formula & case & theory & remark & result \\
\hline
aqueous reaction H4F2N2Si2 (SMILES F[Si]1(F)N[SiH2]N1) + H2O → SiF2(OH)(NHSiH2NH2) & 1 molar in pure water, molecules treated as undissociated, explicit solvent omitted & PBE0-D3(BJ)/SMD//B3LYP-D4 & checked against only a few measurements & Gibbs free energy of reaction at 25 °C -97.6 kJ/mol \\
aqueous reaction with reactants HCl and Ge(OH)(OGeOH) and products GeCl(OH) and Ge(OH)$_{2}$ & 1 molar in pure water, molecules treated as undissociated, explicit solvent omitted & r2SCAN-D4/SMD//B3LYP-D4 & checked against only a few measurements & Gibbs free energy of reaction at 25 °C -45.7 kJ/mol \\
the aqueous reaction S(O)2(OH)(OOH) + H16O2Si10 (SMILES O[Si]1(O)[SiH]2[SiH2][SiH]3[SiH2][SiH]([SiH2]2)[SiH2][SiH]1[SiH2]3) → H2SO4 + H16O3Si10 (SMILES O[Si]1(O)O[SiH]2[SiH2][SiH]3[SiH2][SiH]([SiH2]2)[SiH2][SiH]1[SiH2]3) & undissociated molecules at 1 mol/L in pure water, no explicit solvent & PBE0-D3(BJ)/SMD//B3LYP-D4 & checked against only a few measurements & Gibbs free energy of reaction at 25 °C -513.3 kJ/mol \\
aqueous reaction with reactants HF and Zn(OH)(SH)(H$_{2}$O)$_{2}$ and products H$_{2}$S and ZnF(OH)(H$_{2}$O)$_{2}$ & 1 molar in pure water, molecules treated as undissociated, explicit solvent omitted & PBE0-D3(BJ)/SMD//B3LYP-D4 & checked against only a few measurements; the continuum hydrates HF too weakly & Gibbs free energy of reaction at 25 °C 2.8 kJ/mol \\
aqueous reaction HOOCCOOH + Ge(OH)3(OGe(OH)3) → Ge(OH)3(OC(O)(C(O)(OH))) + Ge(OH)4 & 1 molar in pure water, molecules treated as undissociated, explicit solvent omitted & ωB97M-V/C-PCM//B3LYP-D4 & checked against only a few measurements & Gibbs free energy of reaction at 25 °C 4.4 kJ/mol \\
reaction H$_{3}$PO$_{4}$ + Sn(OH)$_{3}$(NHSnF$_{3}$) → SnF$_{3}$(OP(O)(OH)$_{2}$) + Sn(OH)$_{3}$(NH$_{2}$) in aqueous solution & 1 molar in pure water, molecules treated as undissociated, explicit solvent omitted & r2SCAN-D4/SMD//B3LYP-D4 & checked against only a few measurements & Gibbs free energy of reaction at 25 °C 8.6 kJ/mol \\
H$_{2}$O + Si(OH)$_{3}$(Si(GeH$_{3}$)$_{2}$(SiH$_{3}$)) → Si(OH)$_{4}$ + SiH(GeH$_{3}$)$_{2}$(SiH$_{3}$) (in water) & 1 molar in pure water, molecules treated as undissociated, explicit solvent omitted & r2SCAN-D4/SMD//B3LYP-D4 & checked against only a few measurements & Gibbs free energy of reaction at 25 °C -109.9 kJ/mol \\
aqueous reaction with reactants H$_{2}$O$_{2}$ and Si(OH)$_{2}$(OSiH$_{3}$)$_{2}$ and products H$_{2}$O and Si(OH)(OOH)(OSiH$_{3}$)$_{2}$ & 1 molar in pure water, molecules treated as undissociated, explicit solvent omitted & PBE0-D3(BJ)/SMD//B3LYP-D4 & checked against only a few measurements & Gibbs free energy of reaction at 25 °C 27.1 kJ/mol \\
aqueous reaction HF + H7FO6Si5 (SMILES F[Si]12O[SiH2]O[SiH](O[SiH2]O1)O[SiH2]O2) → H8F2O6Si5 (SMILES O[SiH2]O[SiH]1O[SiH2]O[Si](F)(F)O[SiH2]O1) & 1 molar in pure water, molecules treated as undissociated, explicit solvent omitted & r2SCAN-D4/SMD//B3LYP-D4 & checked against only a few measurements; the continuum hydrates HF too weakly & Gibbs free energy of reaction at 25 °C -17.0 kJ/mol \\
reaction of Ti(OH)$_{3}$(OTi(OH)$_{3}$) with CH$_{3}$COOH in water to give Ti(OH)$_{3}$(OC(O)(CH$_{3}$)) and Ti(OH)$_{4}$ & 1 molar in pure water, molecules treated as undissociated, explicit solvent omitted & ωB97M-V/C-PCM//B3LYP-D4 & checked against only a few measurements & Gibbs free energy of reaction at 25 °C 21.5 kJ/mol \\
aqueous reaction with reactants HCl and Ge(OH)$_{3}$(NHGeF$_{3}$) and products GeF$_{3}$Cl and Ge(OH)$_{3}$(NH$_{2}$) & 1 molar in pure water, molecules treated as undissociated, explicit solvent omitted & ωB97M-V/C-PCM//B3LYP-D4 & checked against only a few measurements & Gibbs free energy of reaction at 25 °C -14.9 kJ/mol \\
aqueous reaction with reactants Si(CH$_{3}$)$_{2}$(OSiH$_{3}$)(CH$_{2}$CH$_{2}$CF$_{3}$) and HF and products SiF(CH$_{3}$)$_{2}$(CH$_{2}$CH$_{2}$CF$_{3}$) and SiH$_{3}$(OH) & 1 molar in pure water, molecules treated as undissociated, explicit solvent omitted & r2SCAN-D4/SMD//B3LYP-D4 & checked against only a few measurements; the continuum hydrates HF too weakly & Gibbs free energy of reaction at 25 °C -35.8 kJ/mol \\
the aqueous reaction HF + Zr(OH)(OSiH3)3 → SiH3(OH) + ZrF(OH)(OSiH3)2 & undissociated molecules at 1 mol/L in pure water, no explicit solvent & LC-ωPBE-D3(BJ)/SMD//B3LYP-D4 & checked against only a few measurements; the continuum hydrates HF too weakly & Gibbs free energy of reaction at 25 °C -36.5 kJ/mol \\
aqueous reaction with reactants S(O)$_{2}$(OH)(OOH) and SiH$_{2}$(OH)(SiH$_{3}$) and products H$_{2}$SO$_{4}$ and SiH$_{2}$(OH)(OSiH$_{3}$) & 1 molar in pure water, molecules treated as undissociated, explicit solvent omitted & DLPNO-CCSD(T)/CBS//B3LYP-D4 plus ωB97M-V/SMD solvation & checked against only a few measurements & Gibbs free energy of reaction at 25 °C -566.6 kJ/mol \\
aqueous reaction H2O2 + Si(OH)3(OSi(OH)2(NHSiH3)) → SiH3(NH2) + Si(OH)2(OOH)(OSi(OH)3) & 1 molar in pure water, molecules treated as undissociated, explicit solvent omitted & DLPNO-CCSD(T)/CBS//B3LYP-D4 plus ωB97M-V/SMD solvation & checked against only a few measurements & Gibbs free energy of reaction at 25 °C -12.7 kJ/mol \\
aqueous reaction with reactants HF and Cd(OH)(SeH)(H$_{2}$O)$_{2}$ and products CdF(OH)(H$_{2}$O)$_{2}$ and SeH$_{2}$ & 1 molar in pure water, molecules treated as undissociated, explicit solvent omitted & PBE0-D3(BJ)/SMD//B3LYP-D4 & checked against only a few measurements; the continuum hydrates HF too weakly & Gibbs free energy of reaction at 25 °C 51.3 kJ/mol \\
the aqueous reaction CH3C(O)OOH + GeH(GeH3)(SiH3)2 → CH3COOH + Ge(OH)(GeH3)(SiH3)2 & undissociated molecules at 1 mol/L in pure water, no explicit solvent & ωB97M-V/SMD//B3LYP-D4 & checked against only a few measurements & Gibbs free energy of reaction at 25 °C -347.2 kJ/mol; electronic energy change of the reaction -353.8 kJ/mol \\
aqueous reaction H15FSi10 (SMILES F[SiH]1[SiH]2[SiH2][SiH]3[SiH2][SiH]([SiH2]2)[SiH2][SiH]1[SiH2]3) + NH2OH → H18FNOSi10 (SMILES NO[SiH](F)[SiH]1[SiH2][SiH]2[SiH2][SiH2][SiH2][SiH]([SiH2]2)[SiH2]1) & 1 molar in pure water, molecules treated as undissociated, explicit solvent omitted & LC-ωPBE-D3(BJ)/SMD//B3LYP-D4 & checked against only a few measurements & Gibbs free energy of reaction at 25 °C -40.6 kJ/mol \\
the aqueous reaction HF + ZrF3(NH2) → NH3 + ZrF4 & undissociated molecules at 1 mol/L in pure water, no explicit solvent & ωB97M-V/SMD//B3LYP-D4 & checked against only a few measurements; the continuum hydrates HF too weakly & Gibbs free energy of reaction at 25 °C -114.7 kJ/mol; electronic energy change of the reaction -117.9 kJ/mol \\
reaction H$_{3}$PO$_{4}$ + Al(OH)$_{2}$(AsH$_{2}$)(H$_{2}$O) → P(O)(OH)$_{2}$(OAl(OH)$_{2}$(H$_{2}$O)) + AsH$_{3}$ in aqueous solution & 1 molar in pure water, molecules treated as undissociated, explicit solvent omitted & DLPNO-CCSD(T)/CBS//B3LYP-D4 plus ωB97M-V/SMD solvation & checked against only a few measurements & Gibbs free energy of reaction at 25 °C -123.7 kJ/mol \\
aqueous reaction with reactants S(O)$_{2}$(OH)(OOH) and Si(OH)$_{3}$(GeH$_{3}$) and products H$_{2}$SO$_{4}$ and Si(OH)$_{3}$(OGeH$_{3}$) & 1 molar in pure water, molecules treated as undissociated, explicit solvent omitted & ωB97M-V/SMD//B3LYP-D4 & checked against only a few measurements & Gibbs free energy of reaction at 25 °C -492.0 kJ/mol; electronic energy change of the reaction -498.9 kJ/mol \\
aqueous reaction S(O)2(OH)(OOH) + H16Si10 (SMILES [SiH2]1[SiH]2[SiH2][SiH]3[SiH2][SiH]1[SiH2][SiH]([SiH2]2)[SiH2]3) → H16OSi10 (SMILES O1[SiH2][SiH]2[SiH2][SiH]3[SiH2][SiH]1[SiH2][SiH]([SiH2]2)[SiH2]3) + H2SO4 & 1 molar in pure water, molecules treated as undissociated, explicit solvent omitted & r2SCAN-D4/SMD//B3LYP-D4 & checked against only a few measurements & Gibbs free energy of reaction at 25 °C -467.6 kJ/mol \\
reaction H$_{3}$PO$_{4}$ + GeF$_{2}$(OH)(OSiH$_{3}$) → P(O)(OH)$_{2}$(OGeF$_{2}$(OH)) + SiH$_{3}$(OH) in aqueous solution & 1 molar in pure water, molecules treated as undissociated, explicit solvent omitted & ωB97M-V/SMD//B3LYP-D4 & checked against only a few measurements & Gibbs free energy of reaction at 25 °C 15.4 kJ/mol; electronic energy change of the reaction 12.1 kJ/mol \\
aqueous reaction with reactants SiF$_{3}$(SiH$_{2}$CH$_{3}$) and H$_{2}$O$_{2}$ and products SiF$_{3}$(OSiH$_{2}$CH$_{3}$) and H$_{2}$O & 1 molar in pure water, molecules treated as undissociated, explicit solvent omitted & LC-ωPBE-D3(BJ)/SMD//B3LYP-D4 & checked against only a few measurements & Gibbs free energy of reaction at 25 °C -534.7 kJ/mol \\